Task: estimate the HSE06 hybrid DFT result for Ga2SbTe3Se in Cm (remark: doubtful: the cell and its end members may not have kept one structure).
Answer: formation energy referenced to the I4/m phases of Ga2SbSe4 and Ga2SbTe4 -0.081 meV per atom

Q: What does HSE06 hybrid DFT give for Ga2SbTe2Se2 in Cm (remark: doubtful: the cell and its end members may not have kept one structure)?
A: The formation energy referenced to the I4/m phases of Ga2SbSe4 and Ga2SbTe4 is 8.164 meV per atom.